Computed values

Calculations on a Zn atom (bonded to 4 O at 1.88 to 2.04 Å) in amorphous In-Ga-Zn oxide (In:Ga:Zn = 1:3:2) (defect-free, quenched sample 8) with r2SCAN with semicore states (remark: such values missed their lab check; a learned potential made the glass) yield a ⁶⁷Zn quadrupolar coupling constant C_Q of -25.5 MHz.